Calculated properties

Formula & Space group & System & Theory & Average DOS within approximately ±0.4 eV of the Fermi level [states/eV per atom] \\
\hline
HfNb$_2$CN$_2$ & I4mm, #107 & P$_{C}$ center, 1 in 5 & r2SCAN & 0.270 \\